Simulation summary

PBEsol gives PdNi7 [P2/m] (+3% biaxial strain in the (001) plane) a distance from Pd to its farthest first-shell neighbor of 2.592 angstrom and a strain along the (001) plane normal of -1.939 %.

PBE predicts that PdNiSi2 [Pmc2_1, orthorhombic] ((100) biaxial strain, ε = -2%) has a distance from Pd to its farthest first-shell neighbor of 2.792 angstrom and a strain along the (100) plane normal of 2.597 %.

PBEsol gives PdNiGe2 [Pmn2_1, orthorhombic] a distance from Pd to its farthest first-shell neighbor of 2.906 angstrom.

PBEsol predicts that PdAu4 [C2/m, monoclinic] ((010) biaxial strain, ε = +3%) has a distance from Pd to its farthest first-shell neighbor of 2.961 angstrom and a strain along the (010) plane normal of -3.959 %.

PBEsol gives NiPd3Ge4 [Pm] (-1.2% biaxial strain in the (001) plane) a distance from Pd to its farthest first-shell neighbor of 2.933 angstrom and a strain along the (001) plane normal of 1.432 %.

PBEsol predicts that Pt3PdSi4 [Pmc21] (-1% uniaxial strain along [100]) has a distance from Pd to its farthest first-shell neighbor of 2.896 angstrom and a mean ε_trans of 0.360 %.

PBEsol gives Co6Pd [C2/m, monoclinic] ((001) biaxial strain, ε = -2.4%) a distance from Pd to its farthest first-shell neighbor of 2.579 angstrom and a strain along the (001) plane normal of 2.678 %.

PBE predicts that PdAg2Cu3Sn2 [Pm, monoclinic] (-0.8% [100] uniaxial strain) has a distance from Pd to its farthest first-shell neighbor of 3.033 angstrom and a mean ε_trans of 0.295 %.